r2SCAN+rVV10 run on AsH3 on clean β-Ga2O3(010), coverage 0.73 per nm², intact (remark: the surface is metastable, as it has a lower form; at best metastable, as a reacted form is lower in r2SCAN+rVV10) finished: shortest bond from adsorbate As to surface Ga = 2.52 Å, largest change in As-H bond length on adsorption = -0.027 Å